{"formula": "C23H12F3NO6Te4", "sg": "P-1", "xc": "r²SCAN+D3(BJ)", "hole conductivity effective mass (directional harmonic mean) [m_e]": 1.903}
{"formula": "Br4 Mn1 Rb2", "sg": "Fmmm", "case": "under uniaxial strain of +1% in the [001] direction", "xc": "PBEsol", "hole conductivity effective mass (directional harmonic mean) [m_e]": 1.390, "maximum local spin moment [Bohr magnetons]": 4.179, "energy difference ΔE with respect to the unstrained lattice [meV/atom]": 0.238, "applied uniaxial stress (σ > 0 for tension) [GPa]": 0.282}